Simulation summary

According to rev-vdW-DF2, NH2NH on the methylcyclopentadienyl-modified Ru(0001) slab (initial MeCp surface density 1.9 per nm²) (A = 1.59 nm²) has a nearest surface Ru distance from adsorbate N of 2.13 Å, an internal N-H bond length of the adsorbate of 1.03 Å and a length of the N–N bond in the adsorbed state of 1.45 Å. According to DFT (r2SCAN), an O atom (neighbours Ga at 1.85 Å (which has 4 O), Ga at 1.86 Å (4 O), Zn at 2.03 Å (4 O); 3.43 Å from the defect) at an O vacancy (charge 0; the missing O was bonded to 1 In, 1 Ga and 1 Zn; nearest metals In at 1.3 Å, Ga at 1.7 Å, Zn at 3.2 Å, In at 3.4 Å and Zn at 3.5 Å) in amorphous In-Ga-Zn-O (In:Ga:Zn = 1:2:1) (remark: not checked against measurements; a learned potential made the glass; includes a lasting rearrangement of the glass; with the core hole its sign may differ) has an initial-state O 1s core-level shift (CLS) from the mean O binding energy in the defect-free film of 0.11 eV and an initial-state O 1s core-level shift (CLS) from the same atom's binding energy in the pristine structure of -0.69 eV.